Computed values

When the surface reaction CH₃OH(ads) → CH₃O(ads) + H(ads) on Cp-covered Rh(211) (1.7 Cp nm⁻²) (surface cell area 1.78 nm²) is calculated with harmonic transition-state theory on optB88-vdW//rev-vdW-DF2 (remark: the same calculation in rev-vdW-DF2 missed its lab check on clean surfaces' barriers; the search may have missed a lower arrangement of the layer), the log10 of the forward rate constant in s⁻¹ at 200 °C is 8.3, the log10 of the forward rate constant in s⁻¹ at 300 °C is 9.1, the log10 of the forward rate constant in s⁻¹ at 400 °C is 9.7 and the log10 of the reverse rate coefficient in s⁻¹ per surface site at 300 °C, for unit coverages of the reacting species is 3.3.